DFT results

formula; space group; system; experimental value; method; remark; γ_surf [J m⁻²]
In₂SbBi; P2₁/m, No. 11; (010)-oriented surface, 7.2-Å-thick slab; -; LDA; doubtful: it includes the strain energy of another functional's geometry; 0.55
Mg₂CdO₃; P-3m1, No. 164; (10-10)-oriented surface, 8.1-Å-thick slab; -; r2SCAN; -; 2.59
C40 TaSi₂; P6₄22, No. 181; (0001)-oriented surface, 10.9-Å-thick slab; -; PBEsol; -; 2.63
baddeleyite-type TiO2; P21/c; (001) surface, 7.5 Å film; TiO2 (rutile, P42/mnm): mean surface energy 2.2 J/m² (surface enthalpy); WC; doubtful: it includes the strain energy of another functional's geometry; 0.95
NiCu₂; Immm, No. 71; (010)-oriented surface, 3.5-Å-thick slab; -; EAM (force field); -; 2.56
Ga2PAs; Pmn21; (100) surface, 5.9 Å film; -; PET-OMAD-S (machine-learned potential); -; 0.70
theta-Al₂O₃; -; (001)-oriented surface, 21.9-Å-thick slab; Al2O3 (phase not stated): mean surface energy 0.905 J/m² (polycrystal); rigid-ion Morse (force field); -; 2.47
antifluorite Na₂Te; -; (111)-oriented surface, 12.3-Å-thick slab; -; LDA; -; 0.24
monoclinic Ag₂Te; -; (001)-oriented surface, 11.6-Å-thick slab; -; PET-OMat-S (machine-learned potential); -; 0.29
MgCdHg₃S₅; Imm2, No. 44; (100)-oriented surface, 8.3-Å-thick slab; -; CHGNet 0.3.0 (machine-learned potential); -; 0.17
RuCoNiGe₆; P3m1, No. 156; (11-20)-oriented surface, 8.1-Å-thick slab; -; PET-MAD-S 1.6 (machine-learned potential); -; 1.00
RhPtO₄; Cmmm, No. 65; (010)-oriented surface, 9.6-Å-thick slab; -; PBEsol; -; 1.09
ordered W₀.₇₅Mo₀.₂₅Si₂; Cmmm, No. 65; (010)-oriented surface, 11.8-Å-thick slab; -; LDA; doubtful: it includes the strain energy of another functional's geometry; 2.77
lautite (CuAsS); -; (001)-oriented surface, 10.7-Å-thick slab; -; LDA; doubtful: it includes the strain energy of another functional's geometry; 1.23
YInN₂; I4₁/amd, No. 141; (001)-oriented surface, 9.3-Å-thick slab; -; WC; doubtful: it includes the strain energy of another functional's geometry; 1.14
YIn₂N₃; Immm, No. 71; (010)-oriented surface, 9.6-Å-thick slab; -; PW91; doubtful: it includes the strain energy of another functional's geometry; 0.71